{"formula": "Cs3LiFeO4 (cesium lithium iron oxide)", "sg": "Cc, No. 9", "xc": "r2SCAN+U", "magnetic moment [μ_B/atom]": 0.00}
{"formula": "C6H8N10S2Zn", "sg": "P-1", "xc": "r2SCAN+rVV10", "ΔHf [eV atom⁻¹]": 0.05}
{"formula": "TaS4 (tantalum sulfide)", "sg": "C2/c, No. 15", "xc": "r2SCAN+rVV10 shifted to the HSE06 gap", "refractive index n along [010] at λ = 589 nm": 2.79, "refractive index at 589 nm at 4° to the c axis": 2.84, "n(589 nm) nearly ⊥ bc": 4.23}
{"formula": "AgNiAuF6", "sg": "P-31c", "xc": "r2SCAN+U", "B0 [GPa]": 55}
{"formula": "Mg2NbIr5B2", "sg": "P4/mbm", "xc": "r2SCAN", "real part of the dielectric function at 633 nm": 8.7, "absorptive part ε2 of the complex permittivity for 633 nm light": 21}
{"formula": "MgCuP (magnesium copper phosphide)", "sg": "Pnma, No. 62", "xc": "r2SCAN", "E(VB) − E(VB−1) [eV]": 0.07}
{"formula": "intermetallic MnCo5", "sg": "P-62m, No. 189", "xc": "r2SCAN", "logarithmic volume derivative of the magnetic moment": 0.48, "incompressibility K [GPa]": 195}
{"formula": "PdPt2Se6 (palladium platinum selenide)", "sg": "P-31m, No. 162", "xc": "r2SCAN+rVV10", "ΔHf [eV atom⁻¹]": -0.40}
{"formula": "LaMg6Ag", "sg": "R-3m", "xc": "r2SCAN", "Fermi-level density of states [per eV per atom]": 0.48}
{"formula": "ordered Ga0.75Al0.25P", "sg": "P-43m, No. 215", "xc": "GW (G0W0 from r2SCAN)", "calculated Eg (direct) [eV]": 2.49, "Z_VBM": 0.78, "quasiparticle renormalization factor Z at the CBM": 0.80, "calculated SOC-corrected band gap [eV]": 2.43, "calculated direct gap Eg,dir with spin-orbit coupling included [eV]": 2.47}
{"formula": "Ba3Ge2P4", "sg": "C2/c, No. 15", "xc": "HSE06", "calculated Eg (direct) [eV]": 1.43, "calculated SOC-corrected band gap [eV]": 1.14}
{"formula": "SrAuCrTe3", "sg": "P21/m", "xc": "r2SCAN+rVV10", "mean Bader effective charge QB of Sr [e]": 1.47, "mean Bader effective charge QB of Au [e]": -0.36, "mean Bader effective charge QB of Cr [e]": 1.05, "mean Bader effective charge QB of Te [e]": -0.72}
{"formula": "intermetallic La2AgAu", "sg": "Pmn21, No. 31", "xc": "r2SCAN", "mean atomic volume [Å³ per atom]": 28.1}
{"formula": "SrZn2GaGe (strontium zinc gallium germanide)", "sg": "Imm2, No. 44", "xc": "r2SCAN", "ωp [eV]": 4.48, "root-mean-square Fermi velocity [×10⁵ m/s]": 8.83, "ρ0 × λ [×10⁻¹⁶ Ω m²]": 23.2, "smallest principal plasma frequency [eV]": 2.62, "largest principal plasma frequency [eV]": 5.32, "resistivity–mean free path product along the best axis [×10⁻¹⁶ Ω m²]": 17.1}
{"formula": "intermetallic TaFe4Ni15", "sg": "P4/mmm, No. 123", "xc": "r2SCAN", "ΔHf [eV atom⁻¹]": -0.16}
{"formula": "C10H16N4Se3", "sg": "P21, No. 4", "xc": "r2SCAN+rVV10", "ΔHf [eV atom⁻¹]": -0.05}
{"formula": "TbCu2Ge2", "sg": "I4/mmm", "xc": "r2SCAN", "average Bader volume of Tb [Å³]": 17.2, "average Bader volume of Cu [Å³]": 14.0, "average Bader volume of Ge [Å³]": 19.1}
{"formula": "InGa2NpCl6", "sg": "R3", "xc": "r2SCAN+rVV10 shifted to the HSE06 gap", "ordinary refractive index at 589 nm": 2.02, "real part of the refractive index for E ∥ c at 589 nm": 2.09}
{"formula": "intermetallic Pd4Pt2In", "sg": "C2/m, No. 12", "xc": "r2SCAN", "ΔHf [eV atom⁻¹]": -0.30}
{"formula": "CaCuMg14O16 (calcium copper magnesium oxide)", "sg": "Pmmm, No. 47", "xc": "r2SCAN+U", "energy above hull (E_hull) [meV/atom]": 50, "crystal density [g cm⁻³]": 3.77}
{"formula": "intermetallic Ba8Pd2Pt", "sg": "C2/m, No. 12", "xc": "r2SCAN", "B0 [GPa]": 16}
{"formula": "C22H20N4O6", "sg": "P-1, No. 2", "xc": "r2SCAN+rVV10", "energy above hull (E_hull) [meV/atom]": 252, "atomisation energy per atom [eV atom⁻¹]": 5.07, "crystal density [g cm⁻³]": 1.48}
{"formula": "Y4Cu3Ag", "sg": "Pmmm", "xc": "r2SCAN", "interband part of Im ε(ω) at a photon energy of 0.5 eV": 50, "interband part of Im ε(ω) at a photon energy of 0.75 eV": 49, "interband part of Im ε(ω) at a photon energy of 1 eV": 30, "interband part of Im ε(ω) at a photon energy of 1.25 eV": 13, "interband part of Im ε(ω) at a photon energy of 1.5 eV": 6.9, "interband part of Im ε(ω) at a photon energy of 2 eV": 5.4}
{"formula": "Sc6MgFe2", "sg": "Immm", "xc": "r2SCAN", "calculated band gap [eV]": 0.00}